First-principles data

We ran r2SCAN+rVV10 on rescaled r2SCAN geometries on argon trapped by the nitrogen vacancy in hafnium mononitride (HfN) in Fm-3m, no. 225 (Ar coordination: 6 Hf + 12 N) (remark: not checked against measurements; the small cell strains the interstitial, raising its energy) and found that its binding energy of interstitial Ar to the vacancy (positive if they attract, without zero-point energy) is 3.91 eV and its binding energy of interstitial Ar to the vacancy (positive if they attract, with zero-point energy from r2SCAN) is 3.93 eV.
When argon trapped by the aluminum vacancy in Ir-Al compound IrAl in Pm-3m, no. 221 (Ar coordination: 8 Ir + 6 Al) is calculated with r2SCAN+rVV10 on rescaled r2SCAN geometries (remark: not checked against measurements; the real crystal is probably full of vacancies, unlike this ideal one; the small cell strains the interstitial, raising its energy), the binding energy of interstitial Ar to the vacancy (positive if they attract, without zero-point energy) is 7.64 eV and the binding energy of interstitial Ar to the vacancy (positive if they attract, with zero-point energy from r2SCAN) is 7.65 eV.
When argon trapped by the nickel vacancy in dinickel silicide (Ni2Si) in Pnma, no. 62 (minimum-energy V_Ni site, local environment of Ar: 10 Ni, 6 Si) is calculated with r²SCAN (remark: not checked against measurements; the whole cell distorts with the interstitial, so it may depend much on the cell's size; the small cell strains the interstitial, raising its energy; includes the vacancy's move to another kind of site), the binding energy of interstitial Ar to the vacancy (positive if they attract, without zero-point energy) is 3.09 eV and the binding energy of interstitial Ar to the vacancy (positive if they attract, with zero-point energy) is 3.09 eV.